Simulation summary

compound; space group; case; theory; remark; result
bare W(110); -; "MoCl5 adsorbed on a full inhibitor layer of diethyl disulfide (bound by Et2S2 → 2 C2H5S*; 2.7 per nm²), 1.48 nm² cell"; optB88-vdW//r²SCAN+rVV10; "not checked against measurements; the inhibitors move aside, over an unknown barrier"; energy change on adsorption of the intact molecule (negative if bound) -3.58 eV
α-cristobalite SiO2(101) with 4.9 single silanols per nm²; -; "band of the bend of OH bonded to Si (mixed with the motion of the slab's own bonds; the lower in wavenumber of 2 such; one mode per cell) at the reacting site before the step O-SiH2I* + H2O → O-SiH2(OH)* + HI (earlier: SiH2I2 binds at O-H and loses I as HI), 1.6 nm² cell"; DFT (PBEsol); "not checked against measurements; less sure, as it couples to atoms that were held"; IR intensity per cell with the field normal to the surface 3.4 km/mol
a-In–Ga–Zn–O with cation ratio In:Ga:Zn = 1:4:1; -; "In atom (bonded to 5 O; 3.06 Å from the defect) at interstitial H (charge +1; as a hydroxyl; nearest metals Ga at 2.4 Å, Ga at 2.5 Å, Ga at 2.6 Å, Ga at 2.6 Å and In at 2.7 Å)"; DFT (r2SCAN); "not checked against measurements; a learned potential made the glass; without the cell's charged background, about 0.2 eV higher per unit of positive charge; with the core hole its sign may differ"; "initial-state ΔBE(In 1s) vs. the In mean in the defect-free film -0.18 eV; ΔEB(In 1s, initial state) with respect to the same site in the defect-free cell 0.20 eV"
gas-phase conversion of B(CH3)3 to CH3B(CH3)SiH3 via silylation by Si2H6 with release of SiH3CH3; -; -; ωB97M-V//ωB97X-D3(BJ); not checked against measurements; activation enthalpy at 298 K relative to the separated reactants on the singlet surface 157.1 kJ mol⁻¹
Cr adatom on a free-standing InSe monolayer containing a single top-layer Se vacancy; -; -; rev-vdW-DF2 on r²SCAN+rVV10 geometries; not checked against measurements; penetration barrier through the sheet from the most stable site 1.54 eV
amorphous In-Ga-Zn oxide (In:Ga:Zn = 1:2:1); -; "O atom (bonded to 2 In and 2 Ga; 3.16 Å from the defect) at an O vacancy (charge +2; the missing O was bonded to 3 Ga; nearest metals Ga at 2.5 Å, Ga at 2.6 Å, Ga at 2.8 Å, Zn at 3.5 Å and Ga at 3.6 Å)"; LAK on r²SCAN geometries; "such values missed their lab check; a learned potential made the glass; includes a lasting rearrangement of the glass"; C_Q(¹⁷O) -2.57 MHz
BN; No. 216; P dopant on a N site (P_N), neutral, 1e20 defects/cm³; HSE06 (partly with r²SCAN force constants) + T-matrix and Boltzmann transport; the same calculation in r2SCAN missed its lab check; "mean defect-induced phonon scattering rate at 3 THz 0.058 ns⁻¹; mean defect-induced phonon scattering rate at 4 THz 0.19 ns⁻¹; mean defect-induced phonon scattering rate at 6 THz 1.2 ns⁻¹; mean defect-induced phonon scattering rate at 8 THz 5.2 ns⁻¹; mean defect-induced phonon scattering rate at 12 THz 100 ns⁻¹; mean defect-induced phonon scattering rate at 16 THz 120 ns⁻¹"
beta-Ga2O3; No. 12; As dopant on an O site (As_O), in its lowest form at each charge; hybrid DFT (HSE06); not checked against measurements; "defect relaxation volume in charge state +1 at EF = E_VBM 18.0 Å³; charge-state +1 relaxation volume, Fermi level pinned to the conduction band edge 25.4 Å³; biaxial strain coefficient of the formation energy ((001) plane, tensile strain positive) in charge state +1, Fermi energy at the valence-band maximum -430 meV/%; dE^f/dε under [100] uniaxial tension, charge state +1, EF = EV -127 meV/%"
corundum (Al2O3); -; Ge dopant on an Al site (Ge_Al), charge 0, spin 1/2, about C3 symmetry, nucleus: O with 3 Al at 1.85 to 1.97 Å and 1 Ge at 2.12 Å, 2.12 Å from the atom with the most spin, mean of 3 alike; hybrid DFT (HSE06); this charge is never the stable one; "smallest-magnitude principal value of the ¹⁷O hyperfine tensor -43.9 MHz; ¹⁷O principal hyperfine coupling constant (middle by magnitude) -43.9 MHz; ¹⁷O HFC principal value Aii (greatest in magnitude) -74.2 MHz; A_iso^core(¹⁷O) 7.43 MHz"
Ruddlesden-Popper Sr4Ti3O10 with 2 Al for Ti and 1 O vacancy in 2 formula units; -; lowest arrangement found, stress-free, space group Amm2; HSE06 on r²SCAN+rVV10 geometries; not checked against measurements; calculated band gap 3.0 eV
reaction Mo((CH3)3CNH)(NH3)* → Mo((CH3)3CNH)(NH2)* + H* on Mo/N-terminated β-Mo2N(001); -; -; RPBE//rev-vdW-DF2; "this method puts whole depositions too far uphill; the program warned about an electronic state"; reaction energy at infinite separation of the adsorbed species -0.91 eV
beta-Si3N4; No. 176; Ta in an interstitial position (Ta_i), charge -2, spin 1/2, about C1 symmetry, nucleus: Si with 4 N at 1.71 to 1.75 Å, 3.46 Å from the atom with the most spin, mean of 2 alike; DD-PBE0 on HSE06 geometries; "a lower, rearranged state exists; the isotropic part lacks core polarization"; "isotropic HFCC of ²⁹Si -9.94 MHz; anisotropic part b of the silicon-29 hyperfine interaction (where A∥ = a + 2b) -0.45 MHz"